First-principles data

| Compound | Space group | Functional | Remark | ΔE_mix vs. R3 AlGa3O6 and R3 Ti3AlO6 [meV/atom] |
|---|---|---|---|---|
| rhombohedral ordered TiAl0.5Ga0.5O3 | R3 | vdW-DF2 | doubtful: it includes the strain energy of another functional's geometry | 58.50 |